compound & symmetry & case & functional & remark & result \\
\hline
HfZrO4 & P21 & Mg on Zr's site & HSE06 & further charges may be stable & transition level ε(0/2−) measured from the VBM 1.38 eV; transition level ε(0/2−) measured down from the CBM 4.36 eV \\
filled skutterudite Fe4UP12 & - & (100) surface plane, top layer UP4, then 4 P & r2SCAN & - & work function Φ 4.6 eV \\